Computed values

HAuO2 (Pnma), at 10 GPa by r2SCAN (remark: doubtful) => enthalpy with the Pmn21 phase taken as zero -110.8 meV atom⁻¹